DFT results

At the r²SCAN level, Al3 Rh2 Y1 [P6/mmm] shows a reflection dip wavelength λ_dip of 400 nm and a reflectivity at the dip of 30 %.
At the r²SCAN level, Cd2 F8 Mg1 Sr1 [P2/m] shows a distance to the convex hull of 77 meV atom⁻¹, a cohesive energy per atom of 4.25 eV/atom and a mass per unit volume of 4.58 g/cc.
At the r2SCAN+rVV10 level, Ca1 Cl4 Ra1 [P2/c] shows a mean atoms-in-molecules (AIM) charge on Ra of 1.66 e, a mean atoms-in-molecules (AIM) charge on Ca of 1.61 e and a mean atoms-in-molecules (AIM) charge on Cl of -0.82 e.
According to HSE, β-LiUO2(AsO4) has a calculated band gap E_g of 4.59 eV.
According to r²SCAN, B6 Ba3 Ge2 O16 [P-1] has an average volume of barium atoms by Bader partitioning of 23.4 Å3, an average volume of germanium atoms by Bader partitioning of 7.7 Å3, an average volume of boron atoms by Bader partitioning of 1.3 Å3 and an average volume of oxygen atoms by Bader partitioning of 14.2 Å3.
At the r²SCAN level, Ir1 Ni1 Rh1 [C2/m] shows a 46 component of the elastic stiffness tensor in Voigt notation of 11.9 GPa.
At the r2SCAN+rVV10 level, AgSeS2O8 [C2/m] shows a mean atoms-in-molecules (AIM) charge on Ag of 0.82 e, a mean atoms-in-molecules (AIM) charge on Se of 1.60 e, a mean atoms-in-molecules (AIM) charge on S of 3.99 e and a mean atoms-in-molecules (AIM) charge on O of -1.30 e.
At the HSE level, Au1 Cl3 Fr4 [Cmmm] shows a calculated band gap E_g of 3.63 eV.
At the r²SCAN level, Au1 I4 O12 Tl1 [C2] shows a mean atomic volume of 16.7 Å^3/atom.
According to r²SCAN, ordered BaAg2In0.5Ga1.5 [P-4m2] has a N_5d(E_F) of Ba in states/(eV·Ba atom) of 0.77, a N_4d(E_F) of Ag in states/(eV·Ag atom) of 0.075, a N_5s(E_F) of In in states/(eV·In atom) of 0.053, a N_5p(E_F) of In in states/(eV·In atom) of 0.69, a N_4s(E_F) of Ga in states/(eV·Ga atom) of 0.046 and a N_4p(E_F) of Ga in states/(eV·Ga atom) of 0.97.
According to r²SCAN, Ge1 Sc1 Zn1 [P63/mmc] has a shear modulus of elasticity of 58.9 GPa, an elastic modulus of 145 GPa, a Poisson ratio (ν) of 0.23, a mass per unit volume of 5.73 g/cc, a B of 84.3 GPa and a universal anisotropy of 0.44.
At the r²SCAN level, Y2In3Sn [Pmm2] shows an interband imaginary permittivity ε″ at 3 eV of 15 and an interband imaginary permittivity ε″ at 5 eV of 5.8.
At the r²SCAN level, Hf2 S4 V1 [C2/m] shows a 44 component of the elastic stiffness tensor in Voigt notation of 50.5 GPa, a 55 component of the elastic stiffness tensor in Voigt notation of 38.4 GPa, a 66 component of the elastic stiffness tensor in Voigt notation of 77.8 GPa, a 15 component of the elastic stiffness tensor in Voigt notation of -10.6 GPa, a 25 component of the elastic stiffness tensor in Voigt notation of -1.8 GPa and a 35 component of the elastic stiffness tensor in Voigt notation of 2.6 GPa.
At the HSE level, LiScNiPb [F-43m] shows a calculated lowest direct bandgap of 1.06 eV, a calculated band gap including spin-orbit coupling of 0.50 eV and a calculated minimum vertical band gap in the presence of SOC of 1.02 eV.
At the r2SCAN+U level, Fe1 Mg1 O7 P2 [P-1] shows a B/G of 1.92, a v_l of 7.43 km s⁻¹, a transverse acoustic velocity of 4.12 km s⁻¹, a Debye-averaged speed of sound of 4.59 km s⁻¹, a Debye temperature (Θ_D) of 614 K and a κ_min of 1.8 W m⁻¹ K⁻¹.
At the r²SCAN level, Ag1 O12 Pu3 Tl2 [C2/m] shows a hole eff. mass (18° from [10−1]) of 2.4 m0, a hole eff. mass (14° from [101]) of 6.6 m0 and a b-axis hole mass m_h,b of 7.6 m0.